DFT results

DFT-LDA gives the (001) Ag2PO4 surface in Fddd (film 14.8 angstroms in thickness) (remark: doubtful: it includes the strain energy of another functional's geometry) a surface energy of 1.0 J m⁻².
r2SCAN meta-GGA predicts that the (010) Hf2Nb2CN2 surface in Imm2 (film 11.2 angstroms in thickness) has a surface energy of 1.7 J m⁻².
r2SCAN meta-GGA predicts that the (11-20) surface of Ga4NP2Sb in P3m1 (3.8 Å film) has a surface energy of 0.2 J m⁻².
HISS+SOC gives the (010) Rb4Au2O surface in C2/m (film 6.5 angstroms in thickness) (remark: doubtful: it includes the strain energy of another functional's geometry) a surface energy of 0.1 J m⁻².
r2SCAN meta-GGA predicts that the (010) surface of Ti2VSi3 in Amm2 (5.6 Å film) has a surface energy of 2.2 J m⁻².
r2SCAN+SOC gives the (101) Pd2Cu surface in I4/mmm (film 13.2 angstroms in thickness) (remark: doubtful: it includes the strain energy of another functional's geometry) a surface energy of 1.8 J m⁻².
r2SCAN meta-GGA predicts that the (100) InAlO3 surface in Pnma (film 7.9 angstroms in thickness) has a surface energy of 1.6 J m⁻².
DFT (PBEsol) predicts that the (11-20) WC-type HfS surface in P-6m2 (film 8.4 angstroms in thickness) has a surface energy of 2.1 J m⁻².
vdW-DF3-opt1 predicts that the (100) In3GaAlSb5 surface in Imm2 (film 4.5 angstroms in thickness) (remark: doubtful: it includes the strain energy of another functional's geometry) has a surface energy of 0.5 J m⁻².
HSE06 hybrid DFT predicts that the (11-20) BaSrRhGe surface in R3m (film 6.5 angstroms in thickness) (remark: doubtful: it includes the strain energy of another functional's geometry) has a surface energy of 0.6 J m⁻².
r2SCAN meta-GGA gives the (001) Nb8Pd surface in Fmmm (film 13.7 angstroms in thickness) a surface energy of 2.6 J m⁻².
r2SCAN+rVV10 gives the (110) CaAg2TeSe4 surface in Imma (film 14.1 angstroms in thickness) (remark: doubtful: it includes the strain energy of another functional's geometry) a surface energy of 0.4 J m⁻².
DFT-LDA predicts that the (11-20) surface of CaAl2Si2-type BaMg2As2 in P-3m1 (13.4 Å film) (remark: doubtful: it includes the strain energy of another functional's geometry) has a surface energy of 0.9 J m⁻².
BLYP gives the (001) RhPt2Pd8 surface in C2/m (film 11.8 angstroms in thickness) (remark: doubtful: it includes the strain energy of another functional's geometry) a surface energy of 1.3 J m⁻².
PET-OMAD-S (machine-learned potential) gives the (010) surface of Au4Al in Cmmm (19.5 Å film) a surface energy of 1.0 J m⁻².
DFT-LDA predicts that the (110) BaScAuTe3 surface in P21/m (film 11.5 angstroms in thickness) (remark: doubtful: it includes the strain energy of another functional's geometry) has a surface energy of 0.5 J m⁻².
r2SCAN meta-GGA gives the (10-10) LiF2H surface in R-3m (film 5.2 angstroms in thickness) a surface energy of 0.6 J m⁻².
HSE06 hybrid DFT predicts that the (10-10) InAl2C surface in P63/mmc (film 8.1 angstroms in thickness) (remark: doubtful: it includes the strain energy of another functional's geometry) has a surface energy of 1.0 J m⁻².
r2SCAN meta-GGA gives the (001) RbNaCdO2 surface in C2/c (film 4.8 angstroms in thickness) a surface energy of 0.4 J m⁻².
PET-OMat-S (machine-learned potential) gives the (110) AcSCl surface in F-43m (film 7.4 angstroms in thickness) a surface energy of 0.5 J m⁻².
DFT (PBEsol) gives the (110) CaIrO3-type NaCoF3 surface (film 11.4 angstroms in thickness) (remark: doubtful: the cell isn't fully relaxed) a surface energy of 0.6 J m⁻².
r2SCAN meta-GGA predicts that the (11-20) CsScMnBr6 surface in P312 (film 10.2 angstroms in thickness) has a surface energy of 0.2 J m⁻².
PET-OMat-S (machine-learned potential) gives the (100) BaCaSb surface in P4/nmm (film 12.3 angstroms in thickness) a surface energy of 0.4 J m⁻².
AM05 predicts that the (100) RhCo2 surface in P4/nmm (film 3.9 angstroms in thickness) (remark: doubtful: it includes the strain energy of another functional's geometry) has a surface energy of 3.0 J m⁻².